Computed values

According to DFT (r2SCAN), AlMoZr (Amm2, orthorhombic) has a ΔEf of -0.4 eV per atom.

According to DFT (r2SCAN), a neutral Ta vacancy in Dy2Ta3Ge4 (P21/c) (remark: 4f moments left out) has a total magnetic moment difference (cell with one vacancy minus perfect cell) of 0.00 Bohr magnetons.

At the DFT (r2SCAN) level, the Cu11In9(10-1) surface (P2/m, monoclinic) shows an E_surf of 1.0 J/m2.

According to DFT (r2SCAN), Cs3Eu4KMo8O32 (F222, orthorhombic) (remark: the magnetic order is undecided) has a magnetic moment of 0.5 μ_B/atom.

According to DFT (r2SCAN), the Ga4Pd6Sr(10-10) surface (P-6m2, hexagonal) has an E_surf of 1.2 J/m2.

According to r²SCAN+U, Ba3Fe3O14Si2Ta (P321, trigonal) has an elongation of the Wulff polyhedron of 1.19, a flatness of the Wulff polyhedron of 1, a ⟨γ⟩_Wulff of 1.01 J/m2 and a nanoparticle formation energy (size 5 nm) of -2.701 eV per atom.

According to DFT-PBEsol, Cu3Ni7 (R-3m, rhombohedral) has an incompressibility of 211 GPa.

According to hybrid DFT (HSE06), CuPPtS2 (Cmc21, orthorhombic) has a calculated energy band gap of 0.7 eV.